Within r2SCANh, Pb3W2O9 (C2) is found to have a theoretical Eg (direct) of 4.17 eV, a theoretical E_gap with SO coupling of 3.69 eV, a density of 9.29 g/cm^3 and a decomposition energy (negative if stable) of 36 meV/atom.
HfSnS4 (P-3m1) was studied in HSE06+D3, where its theoretical Eg (direct) equals 2.49 eV and its density equals 5.48 g/cm^3.
Ga8Te7Se5 (Pm) was studied in HSE06, where its theoretical Eg (direct) equals 1.93 eV.
LiBeP (P4/nmm) was studied in HSE06, where its theoretical Eg (direct) equals 2.24 eV.
In4GaP5 (I-4) was studied in HSE06, where its theoretical Eg (direct) equals 1.58 eV, its theoretical E_gap with SO coupling equals 1.55 eV, its density equals 4.63 g/cm^3 and its decomposition energy (negative if stable) equals 9 meV/atom. In the lab, Ga0.2In0.8P (alloy, F-43m) shows a band gap of 1.54 eV (single crystal, 300 K, direct, absorption).
Within r2SCAN+rVV10, Tl2Cd2ZnS4 (Ibam) is found to have a theoretical Eg (direct) of 1.87 eV.
Within HSE06, Mg3Al2N4 (C2/c) is found to have a theoretical Eg (direct) of 4.13 eV.
Be12Sn2O15 (P3m1) was studied in HSE06, where its theoretical Eg (direct) equals 4.74 eV.
AgZn2AlTe4 (I-42m) was studied in HSE06, where its theoretical Eg (direct) equals 2.08 eV.
Within HSE06, MoTeCl3O2F3 (Cm) is found to have a theoretical Eg (direct) of 4.42 eV and a theoretical E_gap with SO coupling of 4.17 eV.
PbCO3 (P3221) was studied in HSE06, where its theoretical Eg (direct) equals 4.97 eV. Experiment gives PbCO3 (Pnma) a band gap of 4.4 eV.
Within HSE06, Fe8OsAl6Si9 (P-1) is found to have a theoretical Eg (direct) of 1.03 eV.
Within HSE06, Sr2Cu7O9 (P2/m) is found to have a theoretical Eg (direct) of 3.19 eV and a density of 5.22 g/cm^3.
AuI (P42/ncm) was studied in r2SCAN, where its theoretical Eg (direct) equals 2.22 eV.
Within HSE06, CdZnInSbTe2 (Cc) is found to have a theoretical Eg (direct) of 1.31 eV.
KSc2GaO5 (P63/mmc) was studied in HSE06, where its theoretical Eg (direct) equals 5.30 eV, its density equals 4.20 g/cm^3 and its decomposition energy (negative if stable) equals 78 meV/atom.